VBaF₆ (#2) | r2SCAN+U | μ0M: 0.10 T
Mg3Ni4Ga (I4/mmm) | DFT-r2SCAN | width of the hyperbolic frequency range: 0.00 eV | average interband ε₂ between 800 and 2500 nm: 23